{"compound": "elementary step Ta(CH3)2(NH3)Cl2(ad) → Ta(CH3)(NH3)Cl2(ad) + CH3(ad) on ε-TaN(10-11) terminated by N atoms", "method": "r²SCAN+rVV10//rev-vdW-DF2", "remark": "this method puts whole depositions too far uphill", "ΔEr (each adsorbed species calculated separately) [eV]": -0.91}
{"compound": "reaction Rh(cod)* → Rh(cyclo[CCH2CH2CHCHCH2CH2CH])* + H* on Rh(100)", "system": "cod: 1,5-cyclooctadiene", "method": "rev-vdW-DF2", "remark": "this method puts whole depositions too far uphill", "ΔEr (each adsorbed species calculated separately) [eV]": -0.18}
{"compound": "borophosphosilicate glass with three B and two P to 14 Si (modelled as Si28B6P4O75)", "system": "reaction B-O + HBr → B-Br + H-O of one molecule with one B-O bond, at one 1.36 Å bond picked as typical, with the attacked B bonded to 3 O, and the leaving O to 1 B and 1 Si at an angle of 137° to the bond", "method": "r²SCAN+rVV10", "remark": "this method missed its lab check on reaction energies; the glass is a bond-switching model; the attacked bond doesn't fully break", "energy of the product minus that of the free molecule plus the empty glass [eV]": 0.42}
{"compound": "Br transfer from adsorbed SiHBr2 to the Mo/Si-terminated tetragonal MoSi2(110) surface to give SiHBr* and Br*", "method": "r²SCAN+rVV10//rev-vdW-DF2", "remark": "not checked against measurements", "ΔEr (each adsorbed species calculated separately) [eV]": -0.25}
{"compound": "HCO* → CO* + H* on Ir(100)", "method": "rev-vdW-DF2", "remark": "not checked against measurements", "ΔEr (each adsorbed species calculated separately) [eV]": -0.87}
{"compound": "the reaction SiCl3F* → SiCl2F* + Cl* on Si/Ti-terminated Ti5Si3(0001)", "method": "r²SCAN+rVV10//rev-vdW-DF2", "remark": "not checked against measurements; run without spin, with rev-vdW-DF2's change with spin added; the program warned about an electronic state", "ΔEr (each adsorbed species calculated separately) [eV]": -2.12}
{"compound": "hydroxylated monoclinic ZrO2(001), with 7.5 bridging OH per nm²", "system": "reaction O-H* + O-Ta(NMe2)4* → (O)2Ta(NMe2)3* + HNMe2 (later ligand exchange; following O-H* + Ta(NMe2)5 → O-Ta(NMe2)4* + HNMe2; the grafted Ta is bonded to two O of the surface), A_cell = 1.07 nm²", "method": "RPBE//r²SCAN+rVV10", "remark": "not checked against measurements", "reaction energy, separated-product limit, at the best site found [eV]": -0.93, "E_adsorbed products − E_reactants, before desorption [eV]": -1.19}
{"compound": "Si(CH3)2(a) → SiCH3(a) + CH3(a) on the platinum (111) surface", "method": "r²SCAN+rVV10//rev-vdW-DF2", "remark": "not checked against measurements", "ΔEr (each adsorbed species calculated separately) [eV]": -0.58}
{"compound": "the reaction Co(CO)* → Co* + CO* on Si-terminated CoSi2(111)", "method": "r²SCAN+rVV10//rev-vdW-DF2", "remark": "this method puts whole depositions too far uphill", "ΔEr (each adsorbed species calculated separately) [eV]": 0.19}
{"compound": "dissociation of adsorbed NH into adsorbed H and N on Al-terminated Ni2Al3(10-11)", "method": "RPBE//rev-vdW-DF2", "remark": "not checked against measurements", "ΔEr (each adsorbed species calculated separately) [eV]": -0.38}
{"compound": "reaction N2* → 2 N* on Sc/Si-terminated ScSi(010) (axes c < a < b)", "method": "r²SCAN+rVV10//rev-vdW-DF2", "remark": "not checked against measurements", "ΔEr (each adsorbed species calculated separately) [eV]": -1.19}
{"compound": "reaction Ni(iPr-amd)* + H* → Ni* + HiPr-amd* on Ni/Si-terminated NiSi(010) (axes b < a < c)", "system": "HiPr-amd: N,N'-diisopropylacetamidine, iPr-amd: N,N'-diisopropylacetamidinate", "method": "optB88-vdW//rev-vdW-DF2", "remark": "this method puts whole depositions too far uphill", "ΔEr (each adsorbed species calculated separately) [eV]": 0.24}